Computed values

Q: What does transition-state theory on r2SCAN+rVV10 give for the reaction SnH4(g) → SnH3* + H* (dissociative adsorption) at the two atoms of one dimer (bare Ge and bare Ge) on otherwise H-saturated Ge(001)(2×1) (lateral cell area of 2.56 nm²) (remark: this method missed its lab check on barriers)?
A: The log10 of the rate in s⁻¹ per unoccupied site for gas-phase reactant at 1 Torr crossing the barrier at 400 °C is 4.6, the log10 of the rate in s⁻¹ per unoccupied site for gas-phase reactant at 1 Torr crossing the barrier at 500 °C is 4.3, the log10 k (s⁻¹) for barrier crossing from the adsorbed state, 300 °C is 10.8, the log10 k (s⁻¹) for barrier crossing from the adsorbed state, 400 °C is 11.0 and the log10 k (s⁻¹) for barrier crossing from the adsorbed state, 500 °C is 11.2.

Task: estimate the transition-state theory on HSE06-D3(BJ)//r2SCAN+rVV10 with a CCSD(T) cluster correction result for the reaction Si-H* + TiCl4 → Si-TiCl3* + HCl (ligand exchange on a hydrogen-ended surface) on Si0.5Ge0.5(100)-(2×1), with one H on each dimer atom (1.22 nm² cell) (remark: not checked against measurements; one random arrangement of the alloy).
Answer: log10 of the rate in s⁻¹ per unoccupied site for gas-phase reactant at 1 Torr crossing the barrier at 100 °C -12.9, log10 of the rate in s⁻¹ per unoccupied site for gas-phase reactant at 1 Torr crossing the barrier at 200 °C -9.7, log10 of the rate in s⁻¹ per unoccupied site for gas-phase reactant at 1 Torr crossing the barrier at 300 °C -7.7, log10 of the rate in s⁻¹ per unoccupied site for gas-phase reactant at 1 Torr crossing the barrier at 400 °C -6.2, log10 k (s⁻¹) for barrier crossing from the adsorbed state, 100 °C -8.6 and log10 k (s⁻¹) for barrier crossing from the adsorbed state, 200 °C -4.0

Task: estimate the transition-state theory on HSE06-D3(BJ)//r2SCAN+rVV10 result for the reaction CH3(g) + H* → CH4(g) (abstraction by a radical) at a surface P atom on InP(001) 2×2 surface under H coverage (one H per dimer, 1.39 nm² cell) (remark: r2SCAN+rVV10 missed its lab check on barriers).
Answer: log10 of the rate in s⁻¹ per unoccupied site for gas-phase reactant at 1 Torr crossing the barrier at 400 °C 4.8, log10 of the rate in s⁻¹ per unoccupied site for gas-phase reactant at 1 Torr crossing the barrier at 550 °C 4.7 and log10 of the rate in s⁻¹ per unoccupied site for gas-phase reactant at 1 Torr crossing the barrier at 700 °C 4.7

Task: estimate the transition-state theory on ωB97M-V//r2SCAN+rVV10 with a CCSD(T) cluster correction result for the reaction O-SiMe3* + NH3 → O-H* + SiMe3(NH2) (inhibitor's displacement; following O-H* + SiMe3(NMe2) → O-SiMe3* + HNMe2; the grafted Si is bonded to one O of the surface) on α-cristobalite SiO2(101) terminated by 4.9 non-geminal single silanol groups per nm² (lateral cell area of 1.63 nm²) (remark: not checked against measurements; a higher saddle may lie on the way).
Answer: log10 of the rate in s⁻¹ per unoccupied site for gas-phase reactant at 1 Torr crossing the barrier at 100 °C -15.1, log10 of the rate in s⁻¹ per unoccupied site for gas-phase reactant at 1 Torr crossing the barrier at 200 °C -11.6, log10 of the rate in s⁻¹ per unoccupied site for gas-phase reactant at 1 Torr crossing the barrier at 300 °C -9.3, log10 of the rate in s⁻¹ per unoccupied site for gas-phase reactant at 1 Torr crossing the barrier at 400 °C -7.7, log10 k (s⁻¹) for barrier crossing from the adsorbed state, 100 °C -12.4 and log10 k (s⁻¹) for barrier crossing from the adsorbed state, 200 °C -7.3

Task: estimate the transition-state theory on rev-vdW-DF2//r2SCAN+rVV10 result for the reaction Si-H* + SiHCl3 → Si-Cl* + SiH2Cl2 (ligand's swap with surface hydrogen) on 2×1-reconstructed Si(100) surface with each dimer atom capped by a single hydrogen atom (lateral cell size 1.18 nm²) (remark: not checked against measurements).
Answer: log10 of the gas-surface reaction rate per available site (s⁻¹) at a reactant partial pressure of 1 Torr and 100 °C -14.1, log10 of the gas-surface reaction rate per available site (s⁻¹) at a reactant partial pressure of 1 Torr and 200 °C -10.8, log10 of the gas-surface reaction rate per available site (s⁻¹) at a reactant partial pressure of 1 Torr and 300 °C -8.6, log10 of the gas-surface reaction rate per available site (s⁻¹) at a reactant partial pressure of 1 Torr and 400 °C -7.1, log10 k for the surface reaction of the adsorbed reactant (k in s⁻¹, 100 °C) -6.6 and log10 k for the surface reaction of the adsorbed reactant (k in s⁻¹, 200 °C) -2.5

Task: estimate the transition-state theory on ωB97M-V//r2SCAN+rVV10 result for the reaction O-H* + InCp → O-In* + CpH (first ligand exchange) on β-phase Ga2O3(010) surface after hydroxylation, with areal densities of 5.8 nm⁻² for terminal OH and 5.8 nm⁻² for bridging OH (lateral cell area of 1.37 nm²) (remark: r2SCAN+rVV10 missed its lab check on barriers).
Answer: log10 of the rate in s⁻¹ per unoccupied site for gas-phase reactant at 1 Torr crossing the barrier at 100 °C 0.5, log10 of the rate in s⁻¹ per unoccupied site for gas-phase reactant at 1 Torr crossing the barrier at 200 °C 0.7, log10 of the rate in s⁻¹ per unoccupied site for gas-phase reactant at 1 Torr crossing the barrier at 300 °C 0.9, log10 of the rate in s⁻¹ per unoccupied site for gas-phase reactant at 1 Torr crossing the barrier at 400 °C 1.1, log10 k (s⁻¹) for barrier crossing from the adsorbed state, 100 °C 2.6 and log10 k (s⁻¹) for barrier crossing from the adsorbed state, 200 °C 4.7

Q: What does transition-state theory on HSE06-D3(BJ)//r2SCAN+rVV10 give for the reaction O-H* + SiHCl3 → O-SiHCl2* + HCl (first ligand exchange) on hydroxylated α-Al2O3(0001) surface (15.3 bridging OH nm⁻²) (lateral cell area of 1.37 nm²) (remark: r2SCAN+rVV10 missed its lab check on barriers)?
A: The log10 of the rate in s⁻¹ per unoccupied site for gas-phase reactant at 1 Torr crossing the barrier at 100 °C is 1.2, the log10 of the rate in s⁻¹ per unoccupied site for gas-phase reactant at 1 Torr crossing the barrier at 200 °C is 1.1, the log10 of the rate in s⁻¹ per unoccupied site for gas-phase reactant at 1 Torr crossing the barrier at 300 °C is 1.0, the log10 of the rate in s⁻¹ per unoccupied site for gas-phase reactant at 1 Torr crossing the barrier at 400 °C is 1.0, the log10 k (s⁻¹) for barrier crossing from the adsorbed state, 100 °C is 5.4 and the log10 k (s⁻¹) for barrier crossing from the adsorbed state, 200 °C is 6.8.

Q: What does transition-state theory on r2SCAN+rVV10 give for the etch step (*N)2(*NH)Si(NH2) + FNO(g) → (*N)2(*NH)SiF + NH2(NO)(g) (FNO replacing NH2) on β-Si3N4(0001) terminated with 6.0 NH2/nm² and 6.0 NH/nm² (A = 1.50 nm² per surface cell) (remark: this method missed its lab check on barriers; a lower path may exist)?
A: The base-10 logarithm of the forward rate per unoccupied site in s⁻¹, from the gas at 1 Torr, 25 °C is -6.3, the base-10 logarithm of the forward rate per unoccupied site in s⁻¹, from the gas at 1 Torr, 250 °C is -3.4, the base-10 logarithm of the forward rate per unoccupied site in s⁻¹, from the gas at 1 Torr, 600 °C is -1.8, the log10 k (k in s⁻¹) at 25 °C, starting from the adsorbed state is -1.6, the log10 k (k in s⁻¹) at 250 °C, starting from the adsorbed state is 3.9 and the log10 k (k in s⁻¹) at 600 °C, starting from the adsorbed state is 6.8.

Task: estimate the transition-state theory on rev-vdW-DF2//r2SCAN+rVV10 result for the reaction PH3(g) → PH2* + H* (dissociative adsorption) at two neighbouring atoms of a step's edge (bare Si and bare Si) on stepped 4H-SiC(000-1) surface with bilayer steps, H-terminated except at the reaction site (lateral cell area of 2.62 nm²) (remark: r2SCAN+rVV10 missed its lab check on barriers; a barrierless path may exist; a spin crossing wasn't calculated; a structure isn't fully relaxed; its electronic state is in doubt).
Answer: log10 of the rate in s⁻¹ per unoccupied site for gas-phase reactant at 1 Torr crossing the barrier at 1100 °C 4.1, log10 of the rate in s⁻¹ per unoccupied site for gas-phase reactant at 1 Torr crossing the barrier at 1350 °C 3.9 and log10 of the rate in s⁻¹ per unoccupied site for gas-phase reactant at 1 Torr crossing the barrier at 1600 °C 3.8

Q: What does transition-state theory on RPBE//r2SCAN+rVV10 give for the etch step HF(g) → F (on 1 Ga) + H (on 1 O) (HF splitting its H-F bond, starting over Ga and O) on amorphous InGaZnO4 with an OH coverage of 6.9 nm⁻² (A = 1.16 nm² per surface cell) (remark: not checked against measurements; one patch of a glass that a learned potential made; the surface is metastable, as it has a lower form)?
A: The base-10 logarithm of the forward rate per unoccupied site in s⁻¹, from the gas at 1 Torr, 600 °C is 2.9, the log10 k (k in s⁻¹) at 25 °C, starting from the adsorbed state is 5.5, the log10 k (k in s⁻¹) at 250 °C, starting from the adsorbed state is 8.6 and the log10 k (k in s⁻¹) at 600 °C, starting from the adsorbed state is 10.3.

Task: estimate the transition-state theory on rev-vdW-DF2//r2SCAN+rVV10 result for the reaction NH3(g) + CH3* → NH2* + CH4(g) (exchange with a surface group; the molecule's H atom bonds to the surface group's C atom, and the rest of the molecule stays on the surface) at a surface Ga atom on otherwise H-covered Al0.25Ga0.75N(0001) (H on three top atoms in four, a neighbouring Ga bears H, 1.04 nm² cell) (remark: not checked against measurements; one random arrangement of the alloy).
Answer: log10 of the rate in s⁻¹ per unoccupied site for gas-phase reactant at 1 Torr crossing the barrier at 700 °C 3.5, log10 of the rate in s⁻¹ per unoccupied site for gas-phase reactant at 1 Torr crossing the barrier at 900 °C 3.3, log10 of the rate in s⁻¹ per unoccupied site for gas-phase reactant at 1 Torr crossing the barrier at 1100 °C 3.2, log10 k (s⁻¹) for barrier crossing from the adsorbed state, 700 °C 5.9, log10 k (s⁻¹) for barrier crossing from the adsorbed state, 900 °C 7.1 and log10 k (s⁻¹) for barrier crossing from the adsorbed state, 1100 °C 8.0